First-principles data

When Fe₂Co₂Pd₄As₃P in Fmm2 (strained +1.2% in shear between [010] and [001]) is calculated with PBEsol, the calculated band gap Eg is 0.00 eV. When an ultrathin sheet of MgCl₂ (+0.5% in-plane biaxial strain) is calculated with HSE06 (remark: without LO-TO splitting), the highest-frequency Γ mode without LO–TO splitting is 393 cm⁻¹. When TiV5C4 in P4/m is calculated with LDA, the near-Fermi-level density of states (DOS, window half-width ≈ 0.2 eV) is 0.542 states/eV per atom. We ran PBEsol on MnAl₄ in I4/m and found that its near-Fermi-level density of states (DOS, window half-width ≈ 0.2 eV) is 0.520 states/eV per atom, its spin polarisation in the vicinity of the Fermi level is -27.76 % and its maximum local spin moment is 1.437 μB.